{"formula": "amorphous In-Ga-Zn oxide (In:Ga:Zn = 1:4:1)", "case": "O atom (bonded to 2 Ga and 1 Zn; 2.93 Å from the defect) at interstitial H (charge -1; as H on metal; nearest metals In at 1.7 Å, Ga at 2.6 Å, In at 2.7 Å, Ga at 2.8 Å and Zn at 2.8 Å)", "xc": "DFT (r2SCAN)", "remark": "such values missed their lab check; a learned potential made the glass; usually not the lowest form at this charge", "¹⁷O C_Q [MHz]": 6.09, "electric field gradient asymmetry parameter": 0.53}
{"formula": "In-Zn-O in the amorphous phase (In:Zn at. ratio 1:3)", "case": "O atom (bonded to 3 In at 2.06 to 2.12 Å), defect-free quenched configuration #7", "xc": "HSE06 on r2SCAN geometries", "remark": "such values missed their lab check; a learned potential made the glass", "¹⁷O C_Q [MHz]": 4.90}
{"formula": "In-Ga-O in the amorphous phase (In:Ga at. ratio 1:1)", "case": "O atom (bonded to 2 In and 2 Ga at 1.88 to 2.26 Å), defect-free quenched configuration #8", "xc": "DFT (r2SCAN)", "remark": "such values missed their lab check; a learned potential made the glass", "¹⁷O C_Q [MHz]": 2.25, "electric field gradient asymmetry parameter": 0.32}
{"formula": "amorphous In-Zn oxide (In:Zn = 5:1)", "case": "O atom (bonded to 2 In and 2 Zn; 2.60 Å from the defect) at interstitial H (charge -1; as H on metal; nearest metals Zn at 1.7 Å, In at 2.0 Å, Zn at 2.5 Å, Zn at 3.2 Å and In at 3.3 Å)", "xc": "HSE06 on r2SCAN geometries", "remark": "such values missed their lab check; a learned potential made the glass; usually not the lowest form at this charge", "¹⁷O C_Q [MHz]": -1.46}
{"formula": "amorphous form of Ga2O3", "case": "O atom (bonded to 3 Ga; 3.41 Å from the defect) at interstitial H (charge -1; as a hydroxyl; nearest metals Ga at 2.5 Å, Ga at 2.5 Å, Ga at 2.7 Å, Ga at 2.9 Å and Ga at 3.1 Å)", "xc": "DFT (r2SCAN)", "remark": "such values missed their lab check; a learned potential made the glass; metals trap two of the electrons", "¹⁷O C_Q [MHz]": 5.27, "electric field gradient asymmetry parameter": 0.38}
{"formula": "non-crystalline In–Ga–Zn oxide with [In]:[Ga]:[Zn] = 2:1:2", "case": "O atom (bonded to 1 Ga and 3 Zn; 3.19 Å from the defect) at an O vacancy holding one H (charge -1; as H on metal; the missing O was bonded to 1 Ga and 3 Zn; nearest metals Zn at 1.7 Å, Ga at 2.1 Å, Zn at 2.5 Å, Zn at 2.8 Å and In at 2.8 Å)", "xc": "DFT (r2SCAN)", "remark": "such values missed their lab check; a learned potential made the glass; it may ionize in a larger cell; metals trap two of the electrons, and in HSE06 such forms are almost never as stable as charge +1", "¹⁷O C_Q [MHz]": 4.12, "electric field gradient asymmetry parameter": 0.44}
{"formula": "In-Ga-O in the amorphous phase (In:Ga at. ratio 1:5)", "case": "O atom (bonded to 3 Ga; 3.69 Å from the defect) at an O vacancy holding one H (charge -1; as H on metal; the missing O was bonded to 1 In and 2 Ga; nearest metals Ga at 1.3 Å, Ga at 2.0 Å, In at 2.2 Å, Ga at 3.5 Å and Ga at 3.6 Å)", "xc": "DFT (r2SCAN)", "remark": "such values missed their lab check; a learned potential made the glass; metals trap two of the electrons, and in HSE06 such forms are almost never as stable as charge +1", "¹⁷O C_Q [MHz]": 4.70, "electric field gradient asymmetry parameter": 0.33}
{"formula": "non-crystalline In–Ga–Zn oxide with [In]:[Ga]:[Zn] = 2:3:1", "case": "O atom (bonded to 3 In and 1 Ga; 2.66 Å from the defect) at an O vacancy with one H 4.2 Å away (charge -1; as H on metal; the missing O was bonded to 2 In and 2 Ga; the metals nearest to the vacant site are In at 1.6 Å, Zn at 1.8 Å, Ga at 1.9 Å, Ga at 3.1 Å and Ga at 3.6 Å)", "xc": "HSE06 on r2SCAN geometries", "remark": "such values missed their lab check; a learned potential made the glass; it may ionize in a larger cell; metals trap two of the electrons, and in HSE06 such forms are almost never as stable as charge +1", "¹⁷O C_Q [MHz]": -1.51}
{"formula": "amorphous In-Ga oxide (In:Ga = 2:1)", "case": "O atom (bonded to 2 In and 1 Ga; 3.39 Å from the defect) at interstitial H (charge -1; as a hydroxyl; nearest metals Ga at 2.4 Å, In at 2.6 Å, Ga at 2.8 Å, In at 3.0 Å and In at 3.1 Å)", "xc": "HSE06 on r2SCAN geometries", "remark": "such values missed their lab check; a learned potential made the glass; metals trap two of the electrons, and in HSE06 such forms are almost never as stable as charge +1", "¹⁷O C_Q [MHz]": 6.06}
{"formula": "Ga-Zn-O in the amorphous phase (Ga:Zn at. ratio 5:1)", "case": "O atom (bonded to 2 Ga and 1 Zn at 1.87 to 1.96 Å), defect-free quenched configuration #5", "xc": "DFT (r2SCAN)", "remark": "such values missed their lab check; a learned potential made the glass; the sign means little, as η is near 1", "¹⁷O C_Q [MHz]": -3.73, "electric field gradient asymmetry parameter": 0.94}
{"formula": "amorphous In-Ga oxide (In:Ga = 1:2)", "case": "O atom (bonded to 1 In and 2 Ga at 1.97 to 2.11 Å), defect-free, quenched sample 3", "xc": "DFT (r2SCAN)", "remark": "such values missed their lab check; a learned potential made the glass", "¹⁷O C_Q [MHz]": 3.77, "electric field gradient asymmetry parameter": 0.48}
{"formula": "non-crystalline In–Ga–Zn oxide with [In]:[Ga]:[Zn] = 3:2:1", "case": "O atom (bonded to 2 In and 1 Ga; 3.76 Å from the defect) at interstitial H (charge +1; as a hydroxyl; nearest metals Zn at 2.3 Å, In at 2.4 Å, In at 2.6 Å, In at 2.7 Å and In at 3.5 Å)", "xc": "DFT (r2SCAN)", "remark": "such values missed their lab check; a learned potential made the glass", "¹⁷O C_Q [MHz]": 5.26, "electric field gradient asymmetry parameter": 0.44}
{"formula": "non-crystalline In–Ga–Zn oxide with [In]:[Ga]:[Zn] = 1:2:1", "case": "O atom (bonded to 2 In, 1 Ga and 1 Zn; 3.46 Å from the defect) at an O vacancy (charge 0; the missing O was bonded to 1 In, 1 Ga and 1 Zn; nearest metals Ga at 1.7 Å, Zn at 1.7 Å, In at 2.9 Å, Ga at 3.1 Å and Ga at 3.2 Å)", "xc": "HSE06 on r2SCAN geometries", "remark": "such values missed their lab check; a learned potential made the glass; includes a lasting rearrangement of the glass", "¹⁷O C_Q [MHz]": 5.13}
{"formula": "non-crystalline In–Ga–Zn oxide with [In]:[Ga]:[Zn] = 3:1:1", "case": "O atom (bonded to 3 In and 1 Zn; 2.71 Å from the defect) at an O vacancy holding one H (charge -1; as H on metal; the missing O was bonded to 2 In, 1 Ga and 1 Zn; nearest metals Zn at 2.0 Å, Ga at 2.1 Å, In at 2.3 Å, In at 2.5 Å and In at 3.2 Å)", "xc": "LAK on r2SCAN geometries", "remark": "such values missed their lab check; a learned potential made the glass; it may ionize in a larger cell; metals trap two of the electrons, and in HSE06 such forms are almost never as stable as charge +1", "¹⁷O C_Q [MHz]": 2.90}
{"formula": "Ga-Zn-O in the amorphous phase (Ga:Zn at. ratio 2:1)", "case": "O atom (bonded to 2 Ga and 1 Zn; 3.82 Å from the defect) at an O vacancy holding two H (charge 0; as two H on metals; the missing O was bonded to 2 Ga and 1 Zn; nearest metals Ga at 1.7 Å, Ga at 1.9 Å, Zn at 2.0 Å, Zn at 3.0 Å and Ga at 3.1 Å)", "xc": "DFT (r2SCAN)", "remark": "such values missed their lab check; a learned potential made the glass", "¹⁷O C_Q [MHz]": 5.50, "electric field gradient asymmetry parameter": 0.63}
{"formula": "Ga-Zn-O in the amorphous phase (Ga:Zn at. ratio 1:5)", "case": "O atom (neighbours Ga at 1.88 Å (which has 4 O), Zn at 1.97 Å (4 O), Zn at 2.01 Å (3 O), Zn at 2.03 Å (4 O); 3.19 Å from the defect) at an O vacancy (charge +2; the missing O was bonded to 2 Ga and 1 Zn; nearest metals Zn at 2.3 Å, Ga at 2.9 Å, Ga at 2.9 Å, Zn at 3.0 Å and Zn at 3.2 Å)", "xc": "HSE06 on r2SCAN geometries", "remark": "such values missed their lab check; a learned potential made the glass; includes a lasting rearrangement of the glass", "¹⁷O C_Q [MHz]": 1.58, "electric field gradient asymmetry parameter": 0.47}
{"formula": "In-Zn-O in the amorphous phase (In:Zn at. ratio 1:2)", "case": "O atom (bonded to 1 In and 3 Zn; 3.60 Å from the defect) at an O vacancy with one H 2.6 Å away (charge -1; as H on metal; the missing O was bonded to 2 In and 1 Zn; the metals nearest to the vacant site are Zn at 1.7 Å, In at 1.7 Å, In at 1.9 Å, In at 3.2 Å and Zn at 3.7 Å)", "xc": "HSE06 on r2SCAN geometries", "remark": "such values missed their lab check; a learned potential made the glass; metals trap two of the electrons, and in HSE06 such forms are almost never as stable as charge +1", "¹⁷O C_Q [MHz]": 2.45}
{"formula": "non-crystalline In–Ga–Zn oxide with [In]:[Ga]:[Zn] = 1:1:2", "case": "O atom (bonded to 3 In and 1 Zn; 3.66 Å from the defect) at an O vacancy holding two H (charge +2; as one H on metal and a hydroxyl; the missing O was bonded to 1 Ga and 2 Zn; nearest metals Ga at 1.9 Å, Zn at 2.0 Å, Zn at 2.5 Å, Ga at 3.3 Å and Zn at 3.4 Å)", "xc": "LAK on r2SCAN geometries", "remark": "such values missed their lab check; a learned potential made the glass", "¹⁷O C_Q [MHz]": -2.00}
{"formula": "amorphous form of In2O3", "case": "O atom (bonded to 4 In; 3.08 Å from the defect) at an O vacancy holding one H (charge +1; as H on metal; the missing O was bonded to 4 In; nearest metals In at 1.9 Å, In at 2.2 Å, In at 2.2 Å, In at 2.7 Å and In at 3.4 Å)", "xc": "DFT (r2SCAN)", "remark": "such values missed their lab check; a learned potential made the glass", "¹⁷O C_Q [MHz]": 2.83, "electric field gradient asymmetry parameter": 0.10}
{"formula": "amorphous InGaZnO4 quenched at 270 K/ps", "case": "O atom (bonded to 2 In and 1 Ga; 3.31 Å from the defect) at two interstitial H from a split H2 (charge 0; as one H on metal and a hydroxyl; the metals nearest to either H are Zn at 1.7 Å, In at 2.1 Å, Zn at 2.5 Å, Zn at 2.5 Å and In at 2.7 Å)", "xc": "HSE06 on r2SCAN geometries", "remark": "such values missed their lab check; a learned potential made the glass", "¹⁷O C_Q [MHz]": 5.19}
{"formula": "amorphous In-Zn oxide (In:Zn = 2:1)", "case": "O atom (bonded to 3 In and 1 Zn; 3.20 Å from the defect) at an O vacancy (charge 0; the missing O was bonded to 3 In and 1 Zn; nearest metals In at 1.7 Å, In at 2.2 Å, Zn at 2.3 Å, In at 2.7 Å and Zn at 3.4 Å)", "xc": "LAK on r2SCAN geometries", "remark": "such values missed their lab check; a learned potential made the glass; it may ionize in a larger cell", "¹⁷O C_Q [MHz]": -2.14}
{"formula": "non-crystalline In–Ga–Zn oxide with [In]:[Ga]:[Zn] = 2:1:1", "case": "O atom (bonded to 2 In and 1 Ga; 2.76 Å from the defect) at an O vacancy (charge +2; the missing O was bonded to 2 Ga and 1 Zn; nearest metals Ga at 1.8 Å, Zn at 1.9 Å, Ga at 2.7 Å, Ga at 2.7 Å and Ga at 3.4 Å)", "xc": "DFT (r2SCAN)", "remark": "such values missed their lab check; a learned potential made the glass", "¹⁷O C_Q [MHz]": 5.76, "electric field gradient asymmetry parameter": 0.42}
{"formula": "Ga-Zn-O in the amorphous phase (Ga:Zn at. ratio 1:1)", "case": "O atom (bonded to 1 Ga and 3 Zn; 3.17 Å from the defect) at an O vacancy (charge +2; the missing O was bonded to 2 Ga and 1 Zn; nearest metals Ga at 2.0 Å, Ga at 2.1 Å, Zn at 2.5 Å, Ga at 3.3 Å and Ga at 3.4 Å)", "xc": "LAK on r2SCAN geometries", "remark": "such values missed their lab check; a learned potential made the glass", "¹⁷O C_Q [MHz]": -3.38}
{"formula": "Ga-Zn-O in the amorphous phase (Ga:Zn at. ratio 1:2)", "case": "O atom (bonded to 2 Ga and 1 Zn at 1.86 to 1.94 Å), defect-free quenched configuration #6", "xc": "DFT (r2SCAN)", "remark": "such values missed their lab check; a learned potential made the glass", "¹⁷O C_Q [MHz]": 4.96, "electric field gradient asymmetry parameter": 0.41}